DFT results

| compound | case | method | conduction band minimum below the vacuum level [eV] |
|---|---|---|---|
| PtTe₂ | isolated sheet | hybrid DFT (HSE06) | 4.01 |
| Cu2MnBr6 | sheet | DFT-PBE | 5.91 |